DFT results

formula  space group  case  method  calculated band gap E_g [eV]
trigonal W2SSeTe2  P3m1, No. 156  at a pressure of 0.5 GPa  HSE06@PBE  1.05
tetragonal HfZrO4 (HZO)  P-4m2, No. 115  -  HSE06 hybrid DFT  5.95
rhombohedral Ag2TaNbO6  R3, No. 146  biaxially strained by +3.6% in the (0001) plane, cell otherwise fixed  HSE06@PBE  3.81
GaAl3As3Sb  R3m  -  DFT (PBEsol)  0.57
tetragonal SrCaPI  P4/mmm, No. 123  -  DFT (PBE)  0.00
GeSi2O6  C2  -  HSE06@PBE  6.49
hexagonal NbMoS4  P-6m2, No. 187  -  PBE+D3(BJ)  0.00
orthorhombic In2AlAsSb2  Imm2, No. 44  +3.6% biaxial strain parallel to (100)  revTPSS  0.00
orthorhombic ZnSnCSe  I2_12_12_1, No. 24  -  HSE06 hybrid DFT  0.58
orthorhombic InGaAlSb3  Imm2, No. 44  -  DFT (PBEsol)  0.18
monoclinic Al3As2Sb  Cm, No. 8  -  PBE0@PBE  2.39
triclinic Li3Te4VO12  P1, No. 1  -  HSE06 hybrid DFT  3.00
monoclinic In2GaP3  Cc, No. 9  -  PBE0  2.65
trigonal In9Al2GaTe3Se9  P31m, No. 157  -  PBE+D3(BJ)  0.52
Ge3Si5  Cm  -  GFN1-xTB (tight binding)  0.27
rhombohedral TiTa2NbN4  R3m, No. 160  at a pressure of 8 GPa  r²SCAN+SOC  0.00